Relaxed structures from a DFT study of Nb on In's site in InAlP2 (P-4m2)

They can include metastable forms and reference structures, such as a clean host or a free molecule. Learned potentials proposed many of the starting structures, and made any amorphous part.

A periodic cell (Al12In11NbP24, charge +1, net moment 1 μB), relaxed in HSE06 with forces of up to 0.15 eV/Å left:
48
Lattice="-4.0164 -8.0328 -5.6938 4.0164 -8.0328 5.6938 -8.0328 4.0164 5.6938" pbc="T T T"
Al -6.063 -6.036 -2.84
P -2.012 -12.039 -1.551
P -2.039 -4.037 -1.553
P -6.027 -8.035 -1.546
P -2.005 -8.039 -1.541
P -6.074 -4.025 -1.549
In -4.017 -12.035 0.001
In -4.017 -8.033 0.006
In 0.006 -8.037 0.011
In -8.077 -4.016 0.023
In -4.049 -4.026 0
Nb -0.005 -0.003 0.013
P -0.013 -14.15 1.52
P 0.011 -10.075 1.55
P -8.027 -6.029 1.544
P -4.007 -6.026 1.549
P 0.019 -5.998 1.543
P -8.035 -1.997 1.54
P -4.024 -2.014 1.539
P -0.003 -1.921 1.514
P -4.019 -10.041 1.559
Al -6.034 -10.017 2.84
Al -2.004 -10.049 2.846
Al -10.018 -6.014 2.847
Al -6.014 -6.016 2.845
Al -1.992 -6.015 2.841
Al -10.028 -2.028 2.848
Al -6.029 -2.013 2.845
Al -2.031 -1.999 2.848
P -6.003 -8.025 4.141
P -1.951 -8.033 4.133
P -6.03 -4.014 4.145
P -1.995 -4.007 4.133
P -6.028 -0.001 4.139
P -6.155 -12.044 4.164
P 2.134 -8.04 4.156
In -8.019 -8.053 5.66
In -3.978 -8.032 5.674
In 0.042 -8.031 5.714
In -4.01 -4.012 5.676
In -8.045 0.016 5.657
In -4.021 0.002 5.688
P -4.016 -6.026 7.219
P -0.018 -6.012 7.239
P -4.008 -2.007 7.227
Al -6.006 -6.063 8.527
Al -2.032 -6.043 8.531
Al -6 -1.98 8.528

A periodic cell (Al12In11NbP24, net moment 2 μB), relaxed in HSE06:
48
Lattice="-4.0164 -8.0328 -5.6938 4.0164 -8.0328 5.6938 -8.0328 4.0164 5.6938" pbc="T T T"
Al -6.032 -6.026 -2.851
Al -2.012 -6.027 -2.851
P -2.006 -12.049 -1.555
P -6.023 -8.034 -1.555
P -2.005 -8.036 -1.557
P -2.01 -4.02 -1.553
P -6.039 -4.02 -1.549
In -4.011 -12.049 -0.003
In -4.013 -8.032 -0.004
In -0.002 -8.036 0.004
In -8.062 -4.013 -0.007
In -4.019 -4.017 -0.006
In -0.002 -3.991 -0.003
Nb -0.006 0 0.008
P -0.007 -14.118 1.521
P 0.003 -10.057 1.542
P -4.018 -10.041 1.547
P -8.031 -6.022 1.542
P -4.012 -6.023 1.545
P 0.011 -6.013 1.539
P -8.035 -2.007 1.546
P -4.019 -2.009 1.541
P -0.002 -1.948 1.518
Al -2.006 -10.045 2.843
Al -10.039 -6.027 2.84
Al -6.022 -6.024 2.844
Al -1.998 -6.024 2.842
Al -6.025 -2.007 2.843
Al -2.01 -2.007 2.84
Al -6.027 -10.041 2.85
P -6.022 -8.031 4.142
P -1.994 -8.034 4.14
P -6.029 -4.015 4.143
P -2.005 -4.014 4.139
P -6.028 0 4.14
P -6.099 -12.048 4.169
P 2.079 -8.035 4.161
In -8.031 -8.06 5.69
In -4.008 -8.034 5.688
In 0.03 -8.034 5.684
In -4.015 -4.017 5.689
In -4.016 0.002 5.688
P -4.016 -6.026 7.236
P -0.007 -6.026 7.237
P -4.011 -2.007 7.234
Al -6.02 -6.03 8.537
Al -2.014 -6.023 8.541
Al -6.014 -2.008 8.538

A periodic cell (Al12In11NbP24, charge -1, net moment 3 μB), relaxed in HSE06:
48
Lattice="-4.0164 -8.0328 -5.6938 4.0164 -8.0328 5.6938 -8.0328 4.0164 5.6938" pbc="T T T"
Al -2.011 -10.039 -2.828
Al -6.009 -6.026 -2.843
Al -2.009 -6.018 -2.827
P -1.99 -12.069 -1.553
P -6.025 -8.028 -1.536
P -1.998 -8.029 -1.535
P -6.045 -4.014 -1.535
P -1.992 -3.999 -1.54
In -0.001 -12.13 0.026
In -4.009 -8.033 0.005
In 0 -8.035 0.023
In -8.116 -4.008 -0.038
In -4.013 -4.003 -0.008
In 0.001 -3.93 0.031
Nb -0.013 0.005 0.014
P 0.001 -10.073 1.531
P -4.008 -10.049 1.543
P -8.046 -6.008 1.539
P -4.016 -6.017 1.548
P 0.003 -5.995 1.53
P -8.045 -2.013 1.541
P -4.01 -1.996 1.547
P 0.014 -14.138 1.58
P 0.013 -1.917 1.578
Al -6.035 -10.061 2.831
Al -1.998 -10.049 2.843
Al -6.037 -6.028 2.839
Al -1.998 -6.03 2.843
Al -6.031 -1.998 2.835
Al -1.993 -1.999 2.852
P -6.128 -12.055 4.116
P -6.042 -8.045 4.13
P -1.993 -8.04 4.146
P 2.097 -8.04 4.109
P -6.04 -4.013 4.135
P -2 -4.023 4.141
P -6.041 0.012 4.135
In -4.022 -8.044 5.672
In 0.076 -8.038 5.651
In -4.019 -4.021 5.676
In 0.02 -4.032 5.69
In -4.03 0.012 5.687
P -4.021 -6.033 7.213
P 0.015 -6.047 7.232
P -4.022 -2.009 7.215
Al -6.016 -6.022 8.529
Al -2.011 -6.014 8.516
Al -6.019 -2.024 8.53

A periodic cell (Al12In11NbP24, charge -2, net moment 2 μB), relaxed in HSE06:
48
Lattice="-4.0164 -8.0328 -5.6938 4.0164 -8.0328 5.6938 -8.0328 4.0164 5.6938" pbc="T T T"
Al -2.005 -10.034 -2.811
Al -6 -6.035 -2.842
Al -2 -6.018 -2.814
P -1.992 -12.076 -1.556
P -6.03 -8.027 -1.525
P -1.993 -8.026 -1.519
P -6.036 -4.016 -1.535
P -1.99 -3.991 -1.542
In -8.126 -4.006 -0.053
In -0.005 -12.144 0.035
In -4.01 -8.035 0.011
In 0.007 -8.036 0.032
In -4.008 -3.997 -0.002
In -0.003 -3.918 0.044
Nb -0.011 0.003 0.013
P -4.002 -10.051 1.545
P -0.003 -10.079 1.532
P -8.053 -6 1.534
P 0 -5.991 1.531
P -8.047 -2.017 1.535
P 0.027 -14.155 1.592
P -4.018 -6.015 1.552
P -4.009 -1.988 1.553
P 0.023 -1.9 1.593
Al -6.043 -10.062 2.824
Al -1.996 -10.046 2.85
Al -6.048 -6.028 2.837
Al -1.998 -6.036 2.845
Al -6.039 -1.994 2.833
Al -1.986 -1.989 2.852
P -6.142 -12.055 4.099
P -6.055 -8.048 4.118
P 2.113 -8.043 4.099
P -6.043 -4.012 4.128
P -1.992 -4.023 4.134
P -6.053 0.018 4.128
P -1.996 -8.04 4.153
In 0.089 -8.039 5.644
In -4.037 -8.047 5.665
In -4.017 -4.022 5.665
In 0.021 -4.037 5.693
In -4.044 0.016 5.685
P 0.022 -6.056 7.232
P -4.023 -6.033 7.202
P -4.026 -2.011 7.206
Al -6.011 -6.021 8.526
Al -2.016 -6.013 8.508
Al -6.016 -2.028 8.531

A periodic cell (Al12In11NbP24, charge -4), relaxed in HSE06:
48
Lattice="-4.0164 -8.0328 -5.6938 4.0164 -8.0328 5.6938 -8.0328 4.0164 5.6938" pbc="T T T"
Al -5.973 -6.027 -2.86
Al -2.033 -10.04 -2.833
Al -2.039 -6.004 -2.83
P -1.988 -12.076 -1.575
P -6.029 -8.027 -1.532
P -1.991 -8.023 -1.531
P -6.021 -4.011 -1.537
P -1.968 -3.988 -1.542
In -8.132 -3.991 -0.075
In -4.006 -8.038 0.001
In 0 -8.04 0.034
Nb -12.032 -4.03 0.007
In -3.989 -3.987 -0.015
In -0.028 -12.167 0.07
In 0.005 -3.896 0.08
P 0.017 -14.228 1.54
P -3.999 -10.058 1.539
P 0.009 -10.063 1.541
P -8.058 -5.99 1.534
P -4.023 -6.012 1.544
P 0.005 -6.009 1.537
P -8.059 -2.018 1.556
P -4.01 -1.988 1.559
P 0.013 -1.844 1.56
Al -6.034 -10.067 2.836
Al -1.992 -10.044 2.843
Al -6.056 -6.035 2.833
Al -2.002 -6.048 2.838
Al -6.039 -1.988 2.829
Al -1.975 -1.991 2.842
Al 2.01 -6.071 2.853
P -6.168 -12.046 4.121
P -6.07 -8.044 4.127
P -6.043 -4.015 4.125
P -2.001 -4.032 4.129
P -6.051 0.02 4.128
P -2.024 -8.044 4.152
P 2.167 -8.035 4.162
In 0.094 -8.035 5.624
In -4.053 -8.055 5.677
In -4.019 -4.028 5.674
In 0.031 -4.048 5.678
In -4.043 0.02 5.689
P 0.026 -6.055 7.238
P -4.024 -6.039 7.216
P -4.024 -2.011 7.213
Al -2.002 -5.999 8.518
Al -6.013 -5.988 8.551

A periodic cell (Al12In11NbP24, charge -4, net moment 2 μB), relaxed in HSE06:
48
Lattice="-4.0164 -8.0328 -5.6938 4.0164 -8.0328 5.6938 -8.0328 4.0164 5.6938" pbc="T T T"
P -3.986 -6.196 -4.118
Al -5.976 -6.034 -2.867
Al -2.029 -10.034 -2.835
Al -2.026 -6.011 -2.828
P -1.988 -12.081 -1.565
P -6.027 -8.029 -1.537
P -1.979 -8.026 -1.532
P -6.022 -4.019 -1.546
P -1.969 -3.981 -1.534
In -8.134 -3.992 -0.062
In -3.998 -8.036 -0.005
In 0.003 -8.037 0.04
In -4.004 -3.996 -0.018
In -0.016 -12.174 0.08
In 0.004 -3.889 0.096
P -4.004 -10.052 1.539
P 0 -10.058 1.543
P -8.054 -5.994 1.536
P -4.024 -6.02 1.548
P -0.003 -6.013 1.548
P -8.056 -2.012 1.552
P -4.01 -1.993 1.561
P 0.018 -1.823 1.577
Al -6.04 -10.063 2.829
Al -1.999 -10.048 2.849
Al -6.051 -6.033 2.836
Al -6.037 -1.987 2.83
Al -1.972 -1.988 2.825
Al 2.012 -10.016 2.856
Al -2.009 -6.058 2.851
Al 2.011 -6.062 2.851
P -6.126 -12.049 4.088
P -6.068 -8.047 4.122
P 2.11 -8.038 4.119
P -6.04 -4.014 4.127
P -2.006 -4.034 4.124
P -6.048 0.02 4.131
P -2.019 -8.052 4.163
In 0.109 -8.039 5.647
In -4.049 -8.05 5.672
In -4.013 -4.03 5.675
In 0.018 -4.041 5.677
In -4.032 0.021 5.683
P -4.03 -6.036 7.218
P 0.023 -6.049 7.238
P -4.03 -2.01 7.208
Al -2.006 -6.008 8.512
Nb -4.014 -4.009 11.367

A periodic cell (Al12In11NbP24, charge -3, net moment 1 μB), relaxed in HSE06:
48
Lattice="-4.0164 -8.0328 -5.6938 4.0164 -8.0328 5.6938 -8.0328 4.0164 5.6938" pbc="T T T"
Nb -4.018 -8.031 -5.682
Al -5.982 -6.034 -2.859
Al -2.009 -10.029 -2.823
Al -2.015 -6.012 -2.823
P -1.986 -12.07 -1.561
P -6.023 -8.024 -1.531
P -1.995 -8.022 -1.522
P -6.01 -4.012 -1.548
P -1.96 -3.985 -1.537
In -8.116 -3.993 -0.087
In -4.008 -8.039 0.012
In 0.005 -8.031 0.033
In -3.987 -3.988 -0.017
In -0.017 -12.139 0.071
In 0.013 -3.906 0.083
P 0.007 -10.046 1.548
P -8.051 -5.986 1.528
P -4.021 -6.009 1.543
P 0.006 -6.01 1.546
P -8.054 -2.018 1.54
P 0.029 -14.198 1.564
P -4.007 -10.058 1.551
P -4.006 -1.983 1.551
P 0.029 -1.851 1.58
Al -6.049 -10.061 2.837
Al -1.994 -10.037 2.846
Al -6.051 -6.025 2.831
Al -2.005 -6.041 2.841
Al -6.037 -1.986 2.821
Al -1.977 -1.98 2.836
P -6.166 -12.05 4.113
P -6.073 -8.038 4.125
P 2.139 -8.029 4.145
P -6.045 -4.007 4.121
P -1.998 -4.021 4.124
P -6.05 0.018 4.13
P -2.031 -8.037 4.154
In 0.072 -8.027 5.627
In -4.059 -8.046 5.674
In -4.021 -4.021 5.663
In 0.023 -4.038 5.681
In -4.038 0.023 5.684
P -4.028 -6.027 7.21
P 0.02 -6.044 7.241
P -4.029 -2.009 7.208
Al -2.016 -6.006 8.516
Al -6.013 -2.038 8.548
Al -6.006 -5.992 8.553

A periodic cell (Al12In11NbP24, charge +2), relaxed in DD-RSH-CAM:
48
Lattice="-4.0164 -8.0328 -5.6938 4.0164 -8.0328 5.6938 -8.0328 4.0164 5.6938" pbc="T T T"
Al -6.09 -6.052 -2.832
P -2.025 -12.026 -1.559
P -6.022 -8.042 -1.554
P -2.054 -4.054 -1.572
P -6.062 -4.032 -1.573
P -2.016 -8.045 -1.54
In -4.028 -12.022 0.004
In -4.025 -8.038 0.022
In -8.03 -4.022 0.043
In -4.054 -4.04 0.001
Nb -0.016 -0.003 0.015
P -0.02 -14.151 1.474
P -8.014 -6.041 1.55
P -8.028 -1.994 1.54
P -4.027 -2.026 1.537
P 0.003 -1.927 1.465
P 0.01 -10.054 1.573
P -4.026 -10.047 1.584
P -4.003 -6.03 1.558
P 0.023 -6.018 1.563
Al -6.042 -9.987 2.844
Al -9.992 -6.001 2.845
Al -6.003 -6.012 2.845
Al -1.993 -6.008 2.84
Al -10.007 -2.05 2.845
Al -6.026 -2.021 2.842
Al -2.051 -1.991 2.843
Al -2.009 -10.044 2.854
P -5.99 -8.013 4.144
P -1.952 -8.024 4.12
P -6.024 -4.014 4.135
P -1.986 -3.996 4.114
P -6.018 -0.014 4.132
P -6.17 -12.043 4.214
P 2.133 -8.036 4.198
In -8.016 -7.998 5.637
In -8.046 -0.044 5.627
In -3.968 -8.026 5.68
In -0.01 -8.025 5.748
In -8.017 -4.021 5.695
In -4.006 -4.003 5.661
In -4.015 -0.003 5.689
P -4.013 -6.01 7.223
P -4.001 -2.011 7.236
P -0.035 -5.991 7.256
Al -5.996 -6.086 8.519
Al -2.05 -6.065 8.536
Al -5.986 -1.954 8.519

A periodic cell (Al12In11NbP24, charge +1, net moment 1 μB), relaxed in DD-RSH-CAM:
48
Lattice="-4.0164 -8.0328 -5.6938 4.0164 -8.0328 5.6938 -8.0328 4.0164 5.6938" pbc="T T T"
Al -6.062 -6.038 -2.837
P -2.012 -12.041 -1.556
P -6.03 -8.038 -1.552
P -6.073 -4.026 -1.557
P -2.044 -4.034 -1.557
P -2.005 -8.039 -1.542
In -4.018 -12.034 0.002
In -4.021 -8.033 0.008
In -8.075 -4.018 0.024
In -4.054 -4.028 0.004
Nb -0.006 -0.002 0.013
P -0.011 -14.145 1.526
P -8.038 -1.997 1.544
P -4.023 -2.016 1.547
P -0.002 -1.926 1.519
P 0.008 -10.069 1.559
P -4.018 -10.042 1.565
P -8.029 -6.031 1.551
P -4.009 -6.027 1.558
P 0.017 -6.004 1.553
Al -6.032 -10.015 2.837
Al -2.006 -10.05 2.848
Al -6.016 -6.016 2.845
Al -1.994 -6.012 2.841
Al -6.031 -2.013 2.842
Al -2.032 -2.001 2.85
Al -10.017 -6.014 2.851
Al -10.026 -2.028 2.853
P -5.998 -8.025 4.135
P -1.947 -8.03 4.12
P 2.128 -8.04 4.149
P -6.025 -4.013 4.135
P -1.996 -4.006 4.13
P -6.028 -0.002 4.13
P -6.152 -12.045 4.154
In -8.014 -8.046 5.659
In -3.972 -8.035 5.672
In 0.036 -8.031 5.717
In -8.021 -4.021 5.701
In -4.011 -4.01 5.677
In -8.044 0.007 5.656
In -4.023 0.004 5.687
P -4.014 -6.028 7.221
P -0.015 -6.009 7.245
P -4.007 -2.003 7.232
Al -6.005 -6.064 8.523
Al -2.031 -6.045 8.527
Al -5.999 -1.98 8.525

A periodic cell (Al12In11NbP24, net moment 2 μB), relaxed in DD-RSH-CAM with forces of up to 0.12 eV/Å left:
48
Lattice="-4.0164 -8.0328 -5.6938 4.0164 -8.0328 5.6938 -8.0328 4.0164 5.6938" pbc="T T T"
Al -6.031 -6.026 -2.852
Al -2.014 -6.027 -2.853
P -2.005 -12.049 -1.561
P -6.023 -8.034 -1.561
P -2.006 -8.036 -1.564
P -6.04 -4.02 -1.555
P -2.01 -4.021 -1.559
In -4.011 -12.049 -0.002
In -4.013 -8.033 -0.004
In -0.002 -8.036 0.004
In -8.064 -4.013 -0.008
In -4.019 -4.017 -0.007
In -0.002 -3.988 -0.003
Nb -0.007 0 0.007
P -0.008 -14.124 1.522
P 0.004 -10.058 1.548
P -8.031 -6.022 1.547
P 0.012 -6.011 1.545
P -4.019 -2.009 1.546
P -0.002 -1.942 1.52
P -4.019 -10.041 1.554
P -4.012 -6.024 1.55
P -8.035 -2.007 1.552
Al -2.006 -10.045 2.844
Al -10.041 -6.026 2.838
Al -6.022 -6.024 2.845
Al -1.998 -6.023 2.842
Al -6.025 -2.007 2.844
Al -2.009 -2.007 2.839
Al -6.028 -10.042 2.853
P -6.022 -8.031 4.136
P -1.992 -8.034 4.134
P -6.029 -4.015 4.137
P -2.004 -4.013 4.133
P -6.028 0.001 4.135
P -6.106 -12.048 4.167
P 2.085 -8.035 4.159
In -8.031 -8.063 5.691
In -4.007 -8.034 5.688
In 0.033 -8.033 5.683
In -4.014 -4.017 5.688
In -4.016 0.001 5.688
P -4.016 -6.026 7.242
P -0.008 -6.027 7.243
P -4.011 -2.007 7.241
Al -6.02 -6.029 8.54
Al -2.014 -6.021 8.543
Al -6.014 -2.009 8.54

A periodic cell (Al12In11NbP24, charge -1, net moment 3 μB), relaxed in DD-RSH-CAM:
48
Lattice="-4.0164 -8.0328 -5.6938 4.0164 -8.0328 5.6938 -8.0328 4.0164 5.6938" pbc="T T T"
Al -2.013 -10.039 -2.829
Al -6.008 -6.026 -2.844
Al -2.011 -6.018 -2.828
P -1.99 -12.068 -1.56
P -6.025 -8.028 -1.542
P -1.998 -8.029 -1.541
P -6.048 -4.014 -1.54
P -1.993 -3.999 -1.546
In -0.001 -12.133 0.025
In -4.009 -8.034 0.005
In 0 -8.035 0.023
In -8.12 -4.008 -0.038
In -4.014 -4.003 -0.008
In 0 -3.928 0.03
Nb -0.012 0.004 0.014
P 0.001 -10.075 1.537
P -4.009 -10.05 1.55
P -8.047 -6.008 1.544
P 0.003 -5.994 1.535
P -8.045 -2.014 1.546
P 0.014 -14.145 1.58
P -4.017 -6.017 1.553
P -4.01 -1.996 1.553
P 0.013 -1.911 1.579
Al -6.036 -10.062 2.833
Al -1.998 -10.049 2.844
Al -6.038 -6.027 2.84
Al -1.998 -6.03 2.843
Al -6.031 -1.998 2.835
Al -1.992 -1.999 2.851
P -6.135 -12.055 4.114
P -6.042 -8.044 4.124
P -1.99 -8.04 4.141
P 2.105 -8.04 4.109
P -6.04 -4.013 4.129
P -1.999 -4.022 4.135
P -6.041 0.013 4.129
In -4.021 -8.044 5.672
In 0.08 -8.037 5.652
In -4.018 -4.021 5.675
In 0.02 -4.032 5.69
In -4.03 0.012 5.686
P -4.021 -6.032 7.219
P 0.015 -6.046 7.239
P -4.022 -2.009 7.221
Al -6.016 -6.02 8.531
Al -2.012 -6.013 8.517
Al -6.019 -2.025 8.532

A periodic cell (Al12In11NbP24, charge -2, net moment 2 μB), relaxed in DD-RSH-CAM with forces of up to 0.11 eV/Å left:
48
Lattice="-4.0164 -8.0328 -5.6938 4.0164 -8.0328 5.6938 -8.0328 4.0164 5.6938" pbc="T T T"
Nb -4.026 -8.03 -5.679
Al -2.006 -10.033 -2.812
Al -5.999 -6.035 -2.842
Al -2.001 -6.018 -2.815
P -1.994 -12.076 -1.563
P -6.03 -8.027 -1.532
P -1.993 -8.025 -1.524
P -6.038 -4.017 -1.54
P -1.993 -3.992 -1.548
In -8.129 -4.007 -0.053
In -0.005 -12.145 0.03
In -4.011 -8.036 0.012
In 0.008 -8.036 0.032
In -4.01 -3.998 -0.002
In -0.004 -3.917 0.039
P -0.003 -10.083 1.538
P -8.054 -5.999 1.539
P 0 -5.989 1.537
P -8.048 -2.018 1.539
P 0.027 -14.156 1.592
P -4.003 -10.052 1.553
P -4.019 -6.016 1.557
P -4.009 -1.988 1.558
P 0.023 -1.899 1.594
Al -6.043 -10.063 2.826
Al -6.048 -6.028 2.837
Al -1.999 -6.035 2.846
Al -6.039 -1.994 2.833
Al -1.996 -10.047 2.851
Al -1.986 -1.988 2.852
P -6.149 -12.055 4.098
P -6.053 -8.048 4.113
P -1.992 -8.04 4.148
P 2.121 -8.043 4.1
P -6.042 -4.012 4.122
P -1.991 -4.022 4.127
P -6.053 0.018 4.122
In 0.091 -8.038 5.646
In -4.034 -8.047 5.665
In -4.016 -4.021 5.664
In 0.02 -4.037 5.693
In -4.043 0.015 5.685
P 0.022 -6.055 7.239
P -4.023 -6.032 7.208
P -4.027 -2.012 7.212
Al -6.01 -6.02 8.528
Al -2.016 -6.012 8.509
Al -6.015 -2.03 8.533

A periodic cell (Al12In11NbP24, charge -4), relaxed in DD-RSH-CAM with forces of up to 0.11 eV/Å left:
48
Lattice="-4.0164 -8.0328 -5.6938 4.0164 -8.0328 5.6938 -8.0328 4.0164 5.6938" pbc="T T T"
Al -5.973 -6.027 -2.86
Al -2.034 -10.04 -2.833
Al -2.041 -6.004 -2.831
P -1.988 -12.076 -1.58
P -6.029 -8.027 -1.539
P -1.991 -8.023 -1.537
P -6.024 -4.012 -1.541
P -1.969 -3.988 -1.547
In -8.136 -3.992 -0.076
In -4.007 -8.039 0.001
In 0.001 -8.04 0.034
Nb -12.031 -4.03 0.006
In -3.991 -3.988 -0.014
In -0.027 -12.169 0.069
In 0.005 -3.893 0.079
P 0.017 -14.235 1.54
P -4 -10.059 1.547
P 0.009 -10.066 1.546
P -8.06 -5.989 1.539
P 0.005 -6.006 1.542
P -4.024 -6.014 1.55
P -8.06 -2.019 1.56
P -4.01 -1.987 1.564
P 0.013 -1.836 1.56
Al -6.034 -10.067 2.838
Al -1.992 -10.044 2.844
Al -6.057 -6.035 2.834
Al -2.002 -6.047 2.838
Al -6.039 -1.988 2.829
Al -1.975 -1.991 2.841
Al 2.01 -6.072 2.854
P -6.176 -12.047 4.119
P -6.07 -8.044 4.124
P -2.019 -8.043 4.147
P -6.042 -4.015 4.119
P -2 -4.031 4.123
P -6.052 0.02 4.123
P 2.175 -8.035 4.161
In 0.099 -8.035 5.625
In -4.051 -8.055 5.677
In -4.018 -4.029 5.673
In 0.03 -4.047 5.679
In -4.043 0.02 5.688
P 0.026 -6.055 7.243
P -4.024 -6.04 7.222
P -4.024 -2.012 7.218
Al -2.002 -5.999 8.518
Al -6.013 -5.987 8.553

A periodic cell (Al12In11NbP24, charge -4, net moment 2 μB), relaxed in DD-RSH-CAM:
48
Lattice="-4.0164 -8.0328 -5.6938 4.0164 -8.0328 5.6938 -8.0328 4.0164 5.6938" pbc="T T T"
P -3.986 -6.202 -4.116
Al -5.977 -6.034 -2.867
Al -2.028 -10.034 -2.834
Al -2.026 -6.011 -2.826
P -1.988 -12.08 -1.57
P -6.026 -4.02 -1.551
P -6.027 -8.03 -1.544
P -1.979 -8.026 -1.537
P -1.971 -3.981 -1.539
In -8.138 -3.992 -0.061
In -3.999 -8.036 -0.005
In 0.004 -8.037 0.04
In -4.006 -3.998 -0.017
In -0.014 -12.176 0.079
In 0.003 -3.887 0.094
P -4.004 -10.052 1.546
P 0.001 -10.061 1.548
P -8.054 -5.994 1.541
P -4.024 -6.021 1.554
P -0.003 -6.011 1.552
P -8.056 -2.012 1.557
P -4.011 -1.993 1.566
P 0.019 -1.819 1.58
Al -6.04 -10.062 2.828
Al -6.051 -6.033 2.836
Al -6.038 -1.988 2.831
Al -1.973 -1.988 2.825
Al -1.998 -10.049 2.85
Al 2.012 -10.017 2.856
Al -2.008 -6.058 2.851
P -6.134 -12.048 4.085
P -6.067 -8.046 4.118
P 2.115 -8.036 4.114
P -6.039 -4.014 4.122
P -2.004 -4.033 4.116
P -6.05 0.02 4.126
P -2.012 -8.052 4.159
In 0.113 -8.039 5.65
In -4.046 -8.05 5.671
In -4.011 -4.03 5.673
In 0.018 -4.04 5.678
In -4.033 0.022 5.682
P -4.03 -6.037 7.223
P 0.022 -6.047 7.244
P -4.03 -2.01 7.212
Al -2.007 -6.009 8.512
Al -6.022 -2.043 8.543
Nb -4.016 -4.01 11.366

A periodic cell (Al12In11NbP24, charge -3, net moment 1 μB), relaxed in DD-RSH-CAM:
48
Lattice="-4.0164 -8.0328 -5.6938 4.0164 -8.0328 5.6938 -8.0328 4.0164 5.6938" pbc="T T T"
Nb -4.016 -8.032 -5.683
Al -5.981 -6.033 -2.859
Al -2.01 -10.028 -2.823
Al -2.016 -6.012 -2.823
P -1.987 -12.069 -1.566
P -6.014 -4.012 -1.553
P -6.022 -8.023 -1.538
P -1.995 -8.022 -1.528
P -1.962 -3.986 -1.543
In -8.12 -3.994 -0.087
In -4.009 -8.04 0.012
In 0.006 -8.031 0.033
In -3.989 -3.99 -0.016
In -0.017 -12.141 0.07
In 0.012 -3.904 0.081
P -8.052 -5.985 1.533
P -4.021 -6.01 1.549
P -8.055 -2.019 1.545
P 0.028 -14.204 1.564
P -4.008 -10.059 1.558
P 0.009 -10.049 1.554
P 0.007 -6.008 1.551
P -4.007 -1.983 1.555
P 0.028 -1.846 1.581
Al -6.049 -10.06 2.838
Al -1.994 -10.037 2.847
Al -6.051 -6.025 2.831
Al -2.004 -6.04 2.841
Al -6.038 -1.986 2.821
Al -1.977 -1.98 2.836
P -6.172 -12.05 4.109
P -6.072 -8.037 4.121
P -2.025 -8.036 4.149
P 2.145 -8.029 4.145
P -6.045 -4.006 4.115
P -1.998 -4.021 4.117
P -6.051 0.018 4.125
In 0.076 -8.027 5.63
In -4.056 -8.046 5.674
In -4.02 -4.021 5.662
In 0.022 -4.036 5.681
In -4.037 0.023 5.683
P -4.028 -6.027 7.216
P 0.02 -6.043 7.247
P -4.029 -2.009 7.213
Al -2.016 -6.006 8.517
Al -6.013 -2.038 8.549
Al -6.005 -5.992 8.554
